Fe2MoO6 [No. 194] / r2SCAN+U / shear modulus 31 GPa / Young's modulus 84 GPa
monoclinic V2O3, bands: r2scan, kelvin: 600 / r2SCAN+DMFT on the frontier bands at 600 K, paramagnetic / lasting local moment by DMFT on the frontier bands 1.9 μB
YSi2N3 [No. 52] / DFT-r2SCAN / net magnetic moment 0.00 μB per atom
SrY2NiO5 [No. 63] / r2SCAN+U / volume 13.6 Å³ per atom
Mg3SiPN5 [No. 4] / r2SCAN+rVV10 / volume 10.7 Å³ per atom
Rh2O3(II)-type Fe2O3 / r2SCAN+U+rVV10 / formation energy -1.66 eV per atom [measured: Fe2O3 (α, R-3c): formation enthalpy = -825.5 kJ/mol (298 K)]
Rb6As2TeSe3S4 [No. 11] / derived from DFT (r2SCAN) / band gap of the r2SCAN run from which G0W0 starts 1.92 eV
LiAgGeO2 [No. 14] / DFT-r2SCAN / density 5.46 g/cm³ / energy above competing phases 65 meV/atom / cohesive energy 4.29 eV/atom / states at Fermi level 0.07 per eV per atom
Na2MgPb [P4/nmm] / r2SCAN with spin-orbit coupling / band gap by r2SCAN with spin-orbit coupling 0.00 eV
Sr2ErRuO6 [No. 14] / DFT-r2SCAN / density 6.64 g/cm³ / energy above competing phases -35 meV/atom
PtZrO4 [P21/c] / DFT-r2SCAN / calculated band gap 1.29 eV
Cr3S4 [No. 141] / DFT-r2SCAN / magnetisation μ0M in r2SCAN 0.92 T